Relaxed structures from a DFT study of W substituting for Si at the coincidence interface of C54 TiSi2(001) with Si-terminated 3C-SiC(111)

They can include metastable forms and reference structures, such as a clean host or a free molecule. Learned potentials proposed many of the starting structures, and made any amorphous part.

A slab (C28Si69Ti21W), relaxed in r2SCAN with the first 23 atoms held:
119
Lattice="7.1153 4.1324 0 -7.1577 4.1324 0 0 0 36.32" pbc="T T F"
Si 2.013 2.316 14.02
Si -1.06 2.913 13.993
Si 0.956 5.28 13.977
Si -2.12 5.855 14.02
Si -0.066 8.226 14.012
Si -4.133 3.515 14.056
Si 4.022 4.667 14.057
C -3.802 5.279 14.547
C 0.277 1.771 14.618
C -0.731 4.649 14.614
C -2.76 2.281 14.693
C 5.426 3.492 14.686
C 2.333 4.121 14.692
C 1.263 7.054 14.693
Ti -1.344 1.059 16.422
Si 0.933 2.021 16.514
Si -1.376 4.418 16.481
Ti 0.907 5.341 16.52
Si -3.173 2.805 16.6
Si 2.775 3.618 16.587
Si -6.112 3.726 16.58
Si -1.448 6.82 16.588
Ti -3.806 5.271 16.728
Si 2.006 2.319 6.502
Si -1.057 2.916 6.505
Si -4.112 3.499 6.5
Si 4.035 4.677 6.502
Si 0.969 5.273 6.504
Si -2.089 5.854 6.5
Si -0.062 8.226 6.504
C 0.304 1.733 7.103
C -2.753 2.316 7.103
C 5.397 3.494 7.098
C 2.332 4.092 7.1
C -0.728 4.682 7.11
C -3.79 5.272 7.102
C 1.302 7.046 7.101
Si 0.304 1.729 9.001
Si -2.756 2.318 8.999
Si 5.394 3.498 8.995
Si 2.332 4.09 8.998
Si -0.733 4.682 9.003
Si -3.791 5.273 8.999
Si 1.302 7.044 9
C -1.395 1.134 9.617
C 3.696 2.912 9.617
C 0.629 3.503 9.615
C -2.432 4.092 9.619
C -5.487 4.682 9.622
C 2.664 5.857 9.62
C -0.396 6.454 9.615
Si -1.398 1.135 11.507
Si 3.695 2.909 11.511
Si 0.625 3.494 11.501
Si -2.439 4.093 11.512
Si -5.484 4.684 11.516
Si 2.671 5.859 11.512
Si -0.405 6.46 11.501
C 1.987 2.336 12.121
C -1.083 2.905 12.113
C -4.131 3.482 12.143
C 0.964 5.272 12.117
C -2.089 5.87 12.121
C -0.07 8.229 12.126
C 4.029 4.672 12.152
Ti -0.231 3.202 18.562
Si -0.168 0.467 18.715
Si -2.613 1.71 18.679
Ti -4.9 3.178 18.683
Ti 4.453 3.219 18.676
Si 2.184 4.674 18.695
Si -0.287 5.938 18.739
Si 2.099 1.778 18.83
Si -2.562 4.633 18.833
Si -0.262 1.813 20.807
Ti -2.601 3.165 20.848
Si -0.192 4.58 20.815
Ti 2.148 3.231 20.858
Si -4.972 4.565 20.867
Si 4.584 4.579 20.857
Si 2.085 5.949 20.857
Si -2.64 5.971 20.87
Ti -0.246 7.335 20.858
Ti 0.969 1.141 22.977
Si -1.373 2.542 22.976
Si 3.367 2.53 22.987
Si -3.819 3.869 22.983
Si 0.923 3.858 22.991
Si 5.692 3.866 22.978
Ti -1.42 5.259 22.98
Ti 3.334 5.268 22.977
Si 0.971 6.661 22.981
Ti -1.412 1.141 25.085
Si -3.743 2.528 25.11
Si 1.011 2.54 25.135
Si -6.195 3.863 25.097
Si -1.451 3.866 25.143
Si 3.286 3.869 25.11
Ti -3.815 5.267 25.11
Ti 0.954 5.263 25.096
Si -1.417 6.655 25.098
Si -0.154 0.539 27.167
Ti -4.966 3.233 27.244
Ti 4.542 3.224 27.227
Si -0.301 5.898 27.213
Si -2.614 1.774 27.274
Ti -0.19 3.209 27.287
Si -2.584 4.607 27.289
Si 2.201 4.647 27.257
Si 2.244 1.814 27.374
W -0.189 7.372 29.129
Si -0.219 1.647 29.38
Ti -2.579 3.087 29.411
Ti 1.975 3.329 29.423
Si 1.975 5.988 29.389
Si 4.686 4.485 29.52
Si -0.354 4.802 29.475
Ti -2.741 5.946 29.517
Si -5.05 4.61 29.596

A slab (C28Si69Ti21W, net moment 1 μB), relaxed in r2SCAN with the first 23 atoms held:
119
Lattice="7.1153 4.1324 0 -7.1577 4.1324 0 0 0 36.32" pbc="T T F"
Si 2.013 2.316 14.02
Si -1.06 2.913 13.993
Si 0.956 5.28 13.977
Si -2.12 5.855 14.02
Si -0.066 8.226 14.012
Si -4.133 3.515 14.056
Si 4.022 4.667 14.057
C -3.802 5.279 14.547
C 0.277 1.771 14.618
C -0.731 4.649 14.614
C -2.76 2.281 14.693
C 5.426 3.492 14.686
C 2.333 4.121 14.692
C 1.263 7.054 14.693
Ti -1.344 1.059 16.422
Si 0.933 2.021 16.514
Si -1.376 4.418 16.481
Ti 0.907 5.341 16.52
Si -3.173 2.805 16.6
Si 2.775 3.618 16.587
Si -6.112 3.726 16.58
Si -1.448 6.82 16.588
Ti -3.806 5.271 16.728
Si 2.006 2.318 6.502
Si -1.057 2.916 6.505
Si -4.112 3.499 6.5
Si 4.035 4.677 6.502
Si 0.969 5.273 6.504
Si -2.089 5.854 6.5
Si -0.062 8.226 6.504
C 0.304 1.733 7.104
C -2.753 2.316 7.103
C 5.397 3.494 7.098
C 2.332 4.092 7.1
C -0.728 4.682 7.111
C -3.79 5.271 7.102
C 1.302 7.046 7.101
Si 0.304 1.729 9.001
Si -2.756 2.318 8.999
Si 5.394 3.498 8.995
Si 2.331 4.09 8.998
Si -0.733 4.682 9.003
Si -3.791 5.273 8.999
Si 1.302 7.044 9
C -1.395 1.134 9.617
C 3.695 2.912 9.617
C 0.629 3.503 9.615
C -2.433 4.091 9.619
C -5.487 4.682 9.622
C 2.664 5.857 9.62
C -0.396 6.454 9.615
Si -1.398 1.135 11.507
Si 3.695 2.909 11.511
Si 0.625 3.494 11.501
Si -2.439 4.093 11.512
Si -5.484 4.684 11.516
Si 2.671 5.859 11.512
Si -0.405 6.46 11.501
C 1.986 2.336 12.121
C -1.083 2.905 12.113
C -4.131 3.482 12.143
C 0.964 5.272 12.117
C -2.089 5.87 12.121
C -0.07 8.229 12.126
C 4.029 4.672 12.152
Ti -0.228 3.203 18.561
Si -0.169 0.464 18.719
Si -2.612 1.711 18.68
Ti -4.899 3.177 18.681
Ti 4.454 3.22 18.676
Si 2.185 4.679 18.695
Si -0.29 5.939 18.739
Si 2.101 1.777 18.829
Si -2.559 4.629 18.829
Si -0.254 1.815 20.805
Ti -2.606 3.167 20.849
Si -0.19 4.58 20.811
Ti 2.15 3.232 20.852
Si -4.974 4.567 20.866
Si 4.582 4.58 20.857
Si -2.636 5.968 20.864
Si 2.075 5.95 20.868
Ti -0.24 7.331 20.868
Ti 0.966 1.131 22.987
Si -1.365 2.535 22.953
Si 3.365 2.516 22.975
Si -3.828 3.887 22.985
Si 0.925 3.865 22.985
Si 5.689 3.853 22.975
Ti -1.412 5.257 22.97
Ti 3.334 5.271 22.978
Si 0.995 6.691 23.017
Ti -1.397 1.134 25.062
Si -3.741 2.539 25.117
Si 0.992 2.531 25.12
Si -1.425 3.838 25.097
Si 3.3 3.879 25.074
Ti -3.768 5.267 25.125
Ti 0.95 5.264 25.117
Si -1.376 6.668 25.123
Si -6.254 3.939 25.256
Si -2.629 1.741 27.176
Ti 4.352 3.012 27.202
Si -2.465 4.531 27.25
Si 2.151 4.555 27.225
Si 1.903 1.634 27.294
Ti -4.875 3.195 27.327
Ti -0.187 3.23 27.306
Si -0.21 6.029 27.26
W -0.464 0.369 27.53
Si -3.922 4.927 29.186
Ti -2.151 2.942 29.327
Si 2.66 5.729 29.266
Ti 2.462 3.21 29.371
Ti -1.617 5.979 29.378
Si 0.585 7.344 29.418
Si 4.884 4.383 29.514
Si 0.263 1.777 29.571
Si 0.168 4.168 29.823

A slab (C28Si69Ti21W, net moment 1 μB), relaxed in r2SCAN with the first 23 atoms held:
119
Lattice="7.1153 4.1324 0 -7.1577 4.1324 0 0 0 36.32" pbc="T T F"
Si 2.013 2.316 14.02
Si -1.06 2.913 13.993
Si 0.956 5.28 13.977
Si -2.12 5.855 14.02
Si -0.066 8.226 14.012
Si -4.133 3.515 14.056
Si 4.022 4.667 14.057
C -3.802 5.279 14.547
C 0.277 1.771 14.618
C -0.731 4.649 14.614
C -2.76 2.281 14.693
C 5.426 3.492 14.686
C 2.333 4.121 14.692
C 1.263 7.054 14.693
Ti -1.344 1.059 16.422
Si 0.933 2.021 16.514
Si -1.376 4.418 16.481
Ti 0.907 5.341 16.52
Si -3.173 2.805 16.6
Si 2.775 3.618 16.587
Si -6.112 3.726 16.58
Si -1.448 6.82 16.588
Ti -3.806 5.271 16.728
W 0.317 1.731 4.733
Si 1.974 2.309 6.489
Si -1.024 2.884 6.487
Si -4.125 3.514 6.489
Si 7.106 4.127 6.487
Si 4.04 4.68 6.49
Si 0.965 5.257 6.495
Si -2.088 5.858 6.501
C -2.752 2.326 7.072
C 5.406 3.501 7.081
C 2.339 4.086 7.084
C -0.733 4.67 7.091
C -3.793 5.281 7.092
C 1.294 7.038 7.08
C 0.31 1.728 7.231
Si -2.755 2.32 8.985
Si 5.396 3.502 8.988
Si 2.333 4.088 8.99
Si -0.732 4.678 8.994
Si -3.793 5.274 8.996
Si 1.299 7.042 8.99
Si 0.306 1.727 9.053
C -1.404 1.135 9.629
C 3.697 2.912 9.611
C 0.632 3.511 9.628
C -2.433 4.091 9.611
C -5.48 4.673 9.636
C 2.665 5.857 9.606
C -0.398 6.453 9.605
Si -1.405 1.134 11.511
Si 3.694 2.908 11.508
Si 0.627 3.5 11.506
Si -2.438 4.092 11.508
Si -5.48 4.678 11.523
Si 2.672 5.859 11.506
Si -0.405 6.46 11.496
C 1.987 2.335 12.121
C -1.083 2.905 12.114
C -4.127 3.479 12.145
C 0.965 5.277 12.118
C -2.089 5.869 12.118
C -0.071 8.229 12.125
C 4.025 4.67 12.153
Ti -0.229 3.203 18.56
Si -0.166 0.467 18.718
Si -2.61 1.714 18.681
Ti -4.899 3.179 18.684
Ti 4.454 3.222 18.677
Si 2.187 4.677 18.695
Si -0.287 5.943 18.738
Si 2.1 1.776 18.828
Si -2.559 4.632 18.829
Si -0.26 1.816 20.806
Ti -2.597 3.168 20.849
Si -0.191 4.582 20.806
Ti 2.15 3.231 20.852
Si -4.966 4.566 20.864
Si 4.583 4.581 20.864
Si 2.085 5.949 20.863
Si -2.637 5.972 20.863
Ti -0.244 7.337 20.864
Ti 0.972 1.141 22.967
Si -1.366 2.534 22.985
Si 3.369 2.525 22.973
Si -3.816 3.868 22.985
Si 0.918 3.869 22.976
Si 5.689 3.873 22.991
Ti -1.414 5.259 22.964
Ti 3.335 5.271 22.988
Si 0.987 6.676 22.992
Ti -1.377 1.126 25.127
Si -3.751 2.532 25.128
Si 0.981 2.536 25.1
Si -6.208 3.878 25.135
Si -1.44 3.873 25.11
Si 3.316 3.876 25.093
Ti -3.798 5.269 25.108
Ti 0.944 5.27 25.107
Si -1.377 6.65 25.11
Si 2.043 1.778 27.224
Ti 4.466 3.149 27.2
Si 2.121 4.571 27.209
Si -2.578 1.769 27.25
Ti -4.919 3.239 27.305
Ti -0.236 3.227 27.268
Si -2.546 4.636 27.256
Si -0.207 6.043 27.252
Si -0.142 0.421 27.366
Si -4.101 5.001 29.215
Ti -2.444 3.127 29.349
Ti 2.273 3.209 29.348
Si 2.475 5.723 29.268
Ti -1.689 6.055 29.305
Si 4.729 4.602 29.4
Si -0.075 1.837 29.486
Si -0.007 4.215 29.748

A slab (C28Si69Ti21W, net moment 7 μB), relaxed in r2SCAN with the first 23 atoms held:
119
Lattice="7.1153 4.1324 0 -7.1577 4.1324 0 0 0 36.32" pbc="T T F"
Si 2.013 2.316 14.02
Si -1.06 2.913 13.993
Si 0.956 5.28 13.977
Si -2.12 5.855 14.02
Si -0.066 8.226 14.012
Si -4.133 3.515 14.056
Si 4.022 4.667 14.057
C -3.802 5.279 14.547
C 0.277 1.771 14.618
C -0.731 4.649 14.614
C -2.76 2.281 14.693
C 5.426 3.492 14.686
C 2.333 4.121 14.692
C 1.263 7.054 14.693
Ti -1.344 1.059 16.422
Si 0.933 2.021 16.514
Si -1.376 4.418 16.481
Ti 0.907 5.341 16.52
Si -3.173 2.805 16.6
Si 2.775 3.618 16.587
Si -6.112 3.726 16.58
Si -1.448 6.82 16.588
Ti -3.806 5.271 16.728
Si 2.005 2.319 6.498
Si -1.055 2.909 6.499
Si -4.116 3.5 6.498
Si 4.033 4.681 6.498
Si 0.971 5.271 6.499
Si -2.091 5.861 6.495
Si -0.061 8.222 6.5
C 0.308 1.728 7.106
C -2.754 2.319 7.104
C 5.396 3.499 7.101
C 2.334 4.09 7.103
C -0.729 4.681 7.102
C -3.789 5.272 7.103
C 1.302 7.042 7.105
Si 0.305 1.727 9.002
Si -2.756 2.319 9
Si 5.393 3.5 8.996
Si 2.332 4.089 8.999
Si -0.733 4.682 8.998
Si -3.791 5.273 8.999
Si 1.302 7.042 9.002
C -1.395 1.136 9.617
C 3.696 2.912 9.618
C 0.629 3.503 9.613
C -2.432 4.092 9.618
C -5.486 4.681 9.623
C 2.664 5.856 9.621
C -0.397 6.454 9.614
Si -1.398 1.135 11.507
Si 3.695 2.909 11.511
Si 0.625 3.495 11.5
Si -2.438 4.093 11.511
Si -5.484 4.683 11.517
Si 2.671 5.859 11.512
Si -0.405 6.46 11.5
C 1.986 2.336 12.121
C -1.083 2.905 12.113
C -4.131 3.482 12.143
C 0.964 5.272 12.117
C -2.089 5.87 12.121
C -0.07 8.229 12.125
C 4.029 4.672 12.152
Ti -0.23 3.203 18.556
Si -0.169 0.467 18.716
Si -2.61 1.713 18.68
Ti -4.901 3.177 18.684
Ti 4.454 3.22 18.677
Si 2.184 4.672 18.694
Si -0.29 5.937 18.738
Si 2.1 1.778 18.829
Si -2.562 4.631 18.83
Si -0.265 1.817 20.8
Ti -2.605 3.17 20.848
Si -0.189 4.578 20.81
Ti 2.145 3.229 20.86
Si -4.974 4.565 20.863
Si 4.575 4.583 20.86
Si 2.085 5.944 20.864
Si -2.638 5.971 20.865
Ti -0.245 7.333 20.855
Ti 0.963 1.137 22.965
Si -1.363 2.55 22.967
Si 3.366 2.519 22.985
Si -3.829 3.874 22.99
Si 0.915 3.862 22.994
Si 5.68 3.859 22.962
Ti -1.417 5.251 22.967
Ti 3.331 5.272 22.988
Si 0.988 6.66 22.984
Ti -1.422 1.133 25.059
Si -3.77 2.531 25.142
Si 0.973 2.507 25.135
Si -6.221 3.887 25.121
Si -1.456 3.863 25.134
Si 3.288 3.874 25.089
Ti -3.797 5.263 25.14
Ti 0.943 5.269 25.135
Si -1.386 6.641 25.103
Si -0.311 0.362 27.176
Si -2.622 1.726 27.229
Ti 4.471 3.079 27.192
Si 2.138 1.822 27.265
Ti -5.002 3.246 27.344
Ti -0.219 3.178 27.318
Si -2.615 4.526 27.33
Si 2.174 4.626 27.262
Si -0.267 6.006 27.291
W 0.609 1.382 29.215
Si 5.336 4.438 29.237
Ti 2.676 3.282 29.345
Ti -2.235 2.897 29.404
Ti -1.639 5.66 29.42
Si 2.465 5.823 29.421
Si 0.48 7.111 29.403
Si -4.101 4.812 29.518
Si 0.149 3.767 29.922

A slab (C28Si69Ti21W, net moment 8 μB), relaxed in r2SCAN with the first 23 atoms held:
119
Lattice="7.1153 4.1324 0 -7.1577 4.1324 0 0 0 36.32" pbc="T T F"
Si 2.013 2.316 14.02
Si -1.06 2.913 13.993
Si 0.956 5.28 13.977
Si -2.12 5.855 14.02
Si -0.066 8.226 14.012
Si -4.133 3.515 14.056
Si 4.022 4.667 14.057
C -3.802 5.279 14.547
C 0.277 1.771 14.618
C -0.731 4.649 14.614
C -2.76 2.281 14.693
C 5.426 3.492 14.686
C 2.333 4.121 14.692
C 1.263 7.054 14.693
Ti -1.344 1.059 16.422
Si 0.933 2.021 16.514
Si -1.376 4.418 16.481
Ti 0.907 5.341 16.52
Si -3.173 2.805 16.6
Si 2.775 3.618 16.587
Si -6.112 3.726 16.58
Si -1.448 6.82 16.588
Ti -3.806 5.271 16.728
Si 2.005 2.319 6.498
Si -1.055 2.909 6.5
Si -4.116 3.5 6.498
Si 4.033 4.681 6.498
Si 0.972 5.271 6.499
Si -2.091 5.861 6.495
Si -0.061 8.222 6.5
C 0.308 1.728 7.106
C -2.754 2.319 7.104
C 5.396 3.499 7.101
C 2.334 4.09 7.103
C -0.728 4.681 7.102
C -3.789 5.272 7.103
C 1.303 7.042 7.106
Si 0.305 1.727 9.002
Si -2.756 2.319 9
Si 5.394 3.5 8.996
Si 2.332 4.089 8.999
Si -0.733 4.682 8.997
Si -3.791 5.273 9
Si 1.302 7.042 9.002
C -1.395 1.136 9.617
C 3.696 2.912 9.618
C 0.629 3.503 9.613
C -2.432 4.092 9.618
C -5.486 4.681 9.623
C 2.665 5.856 9.621
C -0.397 6.454 9.614
Si -1.398 1.135 11.507
Si 3.695 2.909 11.511
Si 0.625 3.495 11.5
Si -2.438 4.093 11.511
Si -5.484 4.683 11.517
Si 2.671 5.859 11.512
Si -0.405 6.46 11.5
C 1.986 2.336 12.121
C -1.083 2.905 12.113
C -4.13 3.482 12.143
C 0.964 5.272 12.117
C -2.089 5.87 12.121
C -0.07 8.229 12.125
C 4.029 4.672 12.152
Ti -0.232 3.201 18.562
Si -0.169 0.466 18.715
Si -2.613 1.709 18.679
Ti -4.9 3.177 18.683
Ti 4.453 3.218 18.676
Si 2.183 4.673 18.695
Si -0.288 5.936 18.738
Si 2.099 1.777 18.83
Si -2.563 4.632 18.833
Si -0.262 1.812 20.807
Ti -2.601 3.164 20.848
Si -0.192 4.579 20.815
Ti 2.148 3.23 20.858
Si -4.972 4.564 20.866
Si 4.584 4.578 20.857
Si 2.085 5.948 20.857
Si -2.641 5.969 20.87
Ti -0.247 7.334 20.858
Ti 0.968 1.139 22.977
Si -1.373 2.54 22.976
Si 3.366 2.528 22.986
Si -3.819 3.867 22.983
Si 0.923 3.856 22.991
Si 5.691 3.864 22.978
Ti -1.42 5.257 22.98
Ti 3.334 5.265 22.977
Si 0.971 6.659 22.981
Ti -1.412 1.139 25.085
Si -3.744 2.526 25.11
Si 1.011 2.538 25.135
Si -6.195 3.861 25.097
Si -1.452 3.864 25.143
Si 3.286 3.867 25.11
Ti -3.816 5.264 25.11
Ti 0.954 5.26 25.096
Si -1.417 6.653 25.098
Si -0.154 0.537 27.167
Ti -4.966 3.231 27.244
Ti 4.541 3.221 27.227
Si -0.301 5.895 27.213
Si -2.614 1.772 27.274
Ti -0.19 3.207 27.287
Si -2.584 4.604 27.288
Si 2.201 4.644 27.256
Si 2.244 1.811 27.374
W -0.187 7.37 29.129
Si -0.217 1.645 29.379
Ti -2.578 3.084 29.411
Ti 1.978 3.326 29.422
Si 1.976 5.985 29.389
Si 4.688 4.482 29.521
Si -0.353 4.799 29.475
Ti -2.738 5.943 29.516
Si -5.048 4.609 29.595
